Simulation summary

PbFe2V2O8F2 (C2/m, no. 12) / r2SCAN+U / maximum atomic magnetic moment μ_max: 4.02 μ_B / saturation magnetization: 0.00 T / energy advantage of parallel spin alignment over the best alternative arrangement: -10 meV per magnetic atom
murdochite-type Mg6MnO8 / r²SCAN / maximum atomic magnetic moment μ_max: 2.54 μ_B / saturation magnetization: 0.00 T / energy advantage of parallel spin alignment over the best alternative arrangement: -2 meV per magnetic atom
La6CoBi2 (P2_1/c, no. 14) / r²SCAN / maximum atomic magnetic moment μ_max: 0.29 μ_B / saturation magnetization: 0.11 T / unsigned degree of spin polarisation at E_F: 0.0 % / energy advantage of parallel spin alignment over the best alternative arrangement: 40.2 meV per magnetic atom
NiV2O6 (P-3) / r²SCAN / maximum atomic magnetic moment μ_max: 1.62 μ_B / saturation magnetization: 0.00 T / energy advantage of parallel spin alignment over the best alternative arrangement: -1 meV per magnetic atom
L10 MnAl / r²SCAN / maximum atomic magnetic moment μ_max: 3.16 μ_B / saturation magnetization: 0.00 T / unsigned degree of spin polarisation at E_F: 0.0 % / energy advantage of parallel spin alignment over the best alternative arrangement: -47.6 meV per magnetic atom; vs measured: MnAl (L1_0, P4/mmm): saturation magnetisation = 0.704 T (298 K); MnAl (τ, P4/mmm): ordered moment = 1.94 μB (for Mn)
CsVCl3 (P6_3/mmc, no. 194) / r2SCAN+rVV10 / maximum atomic magnetic moment μ_max: 2.37 μ_B / saturation magnetization: 0.00 T / energy advantage of parallel spin alignment over the best alternative arrangement: -163 meV per magnetic atom; vs measured: ordered moment = 1.97 μB (CsNiCl3 type, for V)
Ti2OF5 (I4/mmm) / r²SCAN / maximum atomic magnetic moment μ_max: 0.36 μ_B / saturation magnetization: 0.10 T / unsigned degree of spin polarisation at E_F: 100 % / energy advantage of parallel spin alignment over the best alternative arrangement: 10 meV per magnetic atom
Ce3GaAlSi4 (Amm2, no. 38) / r²SCAN (remark: the magnetic order is undecided) / maximum atomic magnetic moment μ_max: 0.94 μ_B / saturation magnetization: 0.06 T / unsigned degree of spin polarisation at E_F: 8 % / energy advantage of parallel spin alignment over the best alternative arrangement: -10 meV per magnetic atom
CuMnTeI (I2_12_12_1, no. 24) / HSE06 / maximum atomic magnetic moment μ_max: 4.49 μ_B / saturation magnetization: 0.00 T / energy advantage of parallel spin alignment over the best alternative arrangement: -31 meV per magnetic atom
Tl2MnVCl6 (R-3, no. 148) / r2SCAN+U / maximum atomic magnetic moment μ_max: 4.49 μ_B / saturation magnetization: 0.37 T / energy advantage of parallel spin alignment over the best alternative arrangement: 2 meV per magnetic atom
BaMnFe3O7 (P3, no. 143) / r2SCAN+U / maximum atomic magnetic moment μ_max: 3.95 μ_B / saturation magnetization: 0.07 T / energy advantage of parallel spin alignment over the best alternative arrangement: -212 meV per magnetic atom
Sr2Mn2BiAs3 (Imm2, no. 44) / HSE06 / maximum atomic magnetic moment μ_max: 4.25 μ_B / saturation magnetization: 0.00 T / energy advantage of parallel spin alignment over the best alternative arrangement: -328 meV per magnetic atom
Y4Fe3PdO12 (P2_1/c, no. 14) / r²SCAN / maximum atomic magnetic moment μ_max: 3.77 μ_B / saturation magnetization: 0.00 T / energy advantage of parallel spin alignment over the best alternative arrangement: -172 meV per magnetic atom
Ba2LaPuO6 (P2_1/c, no. 14) / r²SCAN / maximum atomic magnetic moment μ_max: 2.76 μ_B / saturation magnetization: 0.00 T / energy advantage of parallel spin alignment over the best alternative arrangement: -2 meV per magnetic atom
Mo3Se3S (R-3, no. 148) / r2SCAN+rVV10 (remark: the magnetic order is undecided) / maximum atomic magnetic moment μ_max: 0.12 μ_B / saturation magnetization: 0.05 T / unsigned degree of spin polarisation at E_F: 8 % / energy advantage of parallel spin alignment over the best alternative arrangement: 0.0 meV per magnetic atom
LiMn2Br2Cl4 (P1, no. 1) / r2SCAN+rVV10 / maximum atomic magnetic moment μ_max: 4.31 μ_B / saturation magnetization: 0.51 T / energy advantage of parallel spin alignment over the best alternative arrangement: 3.6 meV per magnetic atom
Na2Mn2Cl3F3 (R32) / r2SCAN+U / maximum atomic magnetic moment μ_max: 4.26 μ_B / saturation magnetization: 0.00 T / energy advantage of parallel spin alignment over the best alternative arrangement: -23 meV per magnetic atom
PdOsCl6 (R3, no. 146) / r²SCAN / maximum atomic magnetic moment μ_max: 1.10 μ_B / saturation magnetization: 0.00 T
In17Mo4S32 (R3m, no. 160) / r²SCAN (remark: the magnetic order is undecided) / maximum atomic magnetic moment μ_max: 0.18 μ_B / saturation magnetization: 0.01 T
AgMnTe2 (I-42d, no. 122) / r²SCAN / maximum atomic magnetic moment μ_max: 4.15 μ_B / saturation magnetization: 0.38 T / unsigned degree of spin polarisation at E_F: 100 % / energy advantage of parallel spin alignment over the best alternative arrangement: 98 meV per magnetic atom
LuTiFeCo (F-43m, no. 216) / r²SCAN / maximum atomic magnetic moment μ_max: 1.51 μ_B / saturation magnetization: 0.00 T / unsigned degree of spin polarisation at E_F: 0.0 %
CoPd2Te4 (C2/m, no. 12) / r²SCAN / maximum atomic magnetic moment μ_max: 1.58 μ_B / saturation magnetization: 0.00 T / unsigned degree of spin polarisation at E_F: 0.0 % / energy advantage of parallel spin alignment over the best alternative arrangement: -9 meV per magnetic atom
URuB (Pnma) / r²SCAN (remark: the magnetic order is undecided) / maximum atomic magnetic moment μ_max: 1.41 μ_B / saturation magnetization: 0.46 T / unsigned degree of spin polarisation at E_F: 56 % / energy advantage of parallel spin alignment over the best alternative arrangement: 1 meV per magnetic atom
La2Fe2Co12Zn3 (Cm) / r²SCAN / maximum atomic magnetic moment μ_max: 2.92 μ_B / saturation magnetization: 1.10 T / unsigned degree of spin polarisation at E_F: 45 % / energy advantage of parallel spin alignment over the best alternative arrangement: 44 meV per magnetic atom
Sr2Cr(BO3)2 (C2/m, no. 12) / r2SCAN+rVV10 / maximum atomic magnetic moment μ_max: 2.86 μ_B / saturation magnetization: 0.00 T / energy advantage of parallel spin alignment over the best alternative arrangement: -130 meV per magnetic atom
VBr2 (P312) / r2SCAN+rVV10 / maximum atomic magnetic moment μ_max: 2.55 μ_B / energy advantage of parallel spin alignment over the best alternative arrangement: -119 meV per magnetic atom
VMn4CoAl2 (R3m, no. 160) / r²SCAN / maximum atomic magnetic moment μ_max: 3.49 μ_B / saturation magnetization: 0.23 T / unsigned degree of spin polarisation at E_F: 65 %
MnMoN2 (Pbcm, no. 57) / r²SCAN / maximum atomic magnetic moment μ_max: 3.80 μ_B / saturation magnetization: 0.00 T / energy advantage of parallel spin alignment over the best alternative arrangement: -303 meV per magnetic atom
Na3Cr4O12 (C2, no. 5) / r2SCAN+U / maximum atomic magnetic moment μ_max: 2.33 μ_B / saturation magnetization: 0.00 T / energy advantage of parallel spin alignment over the best alternative arrangement: -2 meV per magnetic atom
Co2ZnIn5 (Pnnm) / r²SCAN / maximum atomic magnetic moment μ_max: 0.59 μ_B / saturation magnetization: 0.07 T / unsigned degree of spin polarisation at E_F: 75 % / energy advantage of parallel spin alignment over the best alternative arrangement: 20 meV per magnetic atom
Mn4O5(OH)3 (Pm, no. 6) / r2SCAN+U / maximum atomic magnetic moment μ_max: 3.35 μ_B / saturation magnetization: 0.58 T / energy advantage of parallel spin alignment over the best alternative arrangement: -7 meV per magnetic atom
rock-salt CoO (Fm-3m) / HSE06 / maximum atomic magnetic moment μ_max: 2.61 μ_B / saturation magnetization: 0.00 T / energy advantage of parallel spin alignment over the best alternative arrangement: -67 meV per magnetic atom; vs measured: ordered moment = 3.8 μB (rock salt, for Co)